| compound | space group | method | remark | result |
|---|---|---|---|---|
| K2TeCl6 | P21/c | r2SCAN+rVV10 | - | electron effective mass along [010] 0.76 m_e; electron effective mass along a direction 24° from [101] 0.93 m_e; electron effective mass along a direction 11° from [10−1] 1.6 m_e |
| NiRhIrPd | P4mm | r2SCAN | - | orbital-resolved DOS at EF for Ni 3d (eV⁻¹ per Ni atom) 0.96; orbital-resolved DOS at EF for Rh 4d (eV⁻¹ per Rh atom) 1.10; orbital-resolved DOS at EF for Ir 5d (eV⁻¹ per Ir atom) 1.03; orbital-resolved DOS at EF for Pd 4d (eV⁻¹ per Pd atom) 0.66 |
| ZrRhPtIn | F-43m | r2SCAN | - | average atomic basin volume of zirconium from Bader analysis 12.8 Å³; average atomic basin volume of rhodium from Bader analysis 19.4 Å³; average atomic basin volume of platinum from Bader analysis 22.1 Å³; average atomic basin volume of indium from Bader analysis 15.8 Å³ |
| CaIr2Zn4 | I4/mmm | r2SCAN | - | hyperbolic spectral bandwidth Δ(ħω) 0.00 eV; avg. Im ε_inter for λ from 800 to 2500 nm 40 |
| Ca2Rh3Al | R-3m | r2SCAN | - | n(Rh 4d) per atom summed over filled states 8.6; EF-referenced center of mass of the occupied Rh 4d partial DOS -2.02 eV; n(Al 3p) per atom summed over filled states 2.3; EF-referenced center of mass of the occupied Al 3p partial DOS -2.80 eV |
| Ba2Co2P2N | C2/m | r2SCAN | With all its spins parallel, the crystal lies 37 meV per spin above this order in r2SCAN, which is far less than in the model. So its spins don't follow the model, and none of these values can be relied on | Curie–Weiss temperature -729 K |
| MoRh2Cu | Pmmn | r2SCAN | - | C44 82.1 GPa; C55 71.8 GPa; C66 74.1 GPa |
| CsIrHBr6 | P1 | r2SCAN+rVV10 | - | magnetic moment per atom 0.00 μB per atom |